Calculations on a Br atom (bonded to Sn; accepting an H bond from O; one of 4 alike) of intact adsorbed SnBr4 on α-Al$_{2}$O$_{3}$ (0001) (hydroxylated, bridging OH: 15.3 nm⁻²) (coverage 0.73 per nm²) with PBEsol ΔSCF on r²SCAN+rVV10 geometries (remark: not checked against measurements; a bond of the surface opens; less sure, as electrons probably drifted into a level that the hole pulls down) yield a ΔE$_{B}$(Br 3d5/2) relative to Sn-bonded Br in SnBr$_{4}$ gas of -2.62 eV.
Calculations on a Br atom (bonded to Hf, and to Mo of the surface) of intact adsorbed HfBr4 on (110) surface of molybdenum with a 2×1 superstructure of oxygen in threefold hollows at half-monolayer coverage (coverage 0.89 per nm²) with PBEsol ΔSCF on r²SCAN+rVV10 geometries (remark: not checked against measurements; partly dissociated, with a bond stretched by over 18%) yield a Br 3d5/2 CLS vs. Hf-bonded Br in gas-phase HfBr$_{4}$ (WF of the adsorbate-free surface added) of -1.81 eV.